Crystal & Case & Method & Remark & Mo 5s contribution to the orbital occupied by the extra electron at the optimized anion geometry [%] & Mo 4d contribution to the orbital occupied by the extra electron at the optimized anion geometry [%] & O 2p contribution to the orbital occupied by the extra electron at the optimized anion geometry [%] & Contribution from outside the free atoms' occupied shells to the extra electron's orbital in the optimised anion [%] & r.m.s. radius of the attached electron's orbital in the geometry-optimised anion [Å] \\
\hline
gaseous MoO(Me-amd) & name: (N,N'-dimethylacetamidinato)oxomolybdenum & ωB97M-V//ωB97X-D3(BJ) & a ground state's spin is unsure & 52 & 24 & 7 & 13 & 2.8 \\